Calculated properties

crystal  symmetry  system  theory  remark  result
Co2Cu5  C2/m  (100) surface, 4.1 Å film  optPBE-vdW  doubtful: it includes the strain energy of another functional's geometry  γ_surf 1.75 J m-2
WSe6ICl6  P-1  S substituting for Se (site 3 of 3), 1 in 12  rVV10  -  electronic density of states near the Fermi level (within about 0.4 eV) 0.559 states/eV per atom
Ba₈Bi₅Se  I-4, no. 82  neutral Ba self-interstitial (Baᵢ), calculated in a cell of 28 atoms  HLE17  -  electronic density of states near the Fermi level (within about 0.4 eV) 0.021 states/eV per atom
Ta2SnO6  C2/m  (110) surface, 10.6 Å film  r²SCAN  doubtful: the cells may differ in a second way, such as a distortion that only some of them made, so their differences needn't come from the stated change  γ_surf 0.59 J m-2
Cs₂BeO₂  C2/m, no. 12  (010) surface, 11.7-Å-thick slab  HSEsol  -  calculated Eg (direct) 3.021 eV
Nb₅C₂  C2/c, no. 15  (001) surface, 13.6-Å-thick slab  r²SCAN  -  work function 3.40 eV
CaRuCoAs₂  I-4m2, no. 119  (100) surface, 4.0-Å-thick slab  PBEsol+DMFT  -  maximum dynamically screened moment of a d shell in the paramagnetic state 0.609 μB; largest instantaneous d-shell moment m_inst 1.498 μB; quasiparticle mass renormalization 1.731
BaSrMn₂O₅  P4/mmm, no. 123  neutral Sr self-interstitial (Srᵢ), 36-atom cell, μi = μi(pure element)  GGA-PBEsol  not the ground state  formation energy E_f 4.28 eV
Bi₄V₂O₁₁  P-1, no. 2  neutral O self-interstitial (Oᵢ), 34-atom cell, μi = μi(pure element)  r²SCAN  -  formation energy E_f 0.69 eV
HfVAu₄  P4/mmm, no. 123  (101) surface, 12.8-Å-thick slab  HSE  doubtful: it includes the strain energy of another functional's geometry  γ_surf 1.58 J m-2
Fe3Ga2Si4  Cmcm  -  GGA-PBEsol  -  enthalpy of formation -0.44 eV atom⁻¹
D03 Fe₃Ga  -  -  LDA  doubtful: the average over energy may be far from the value at the Fermi level itself, and can even change the other way  electronic density of states near the Fermi level (within about 0.4 eV) 0.928 states/eV per atom; spin polarisation in the vicinity of the Fermi level -38.14 %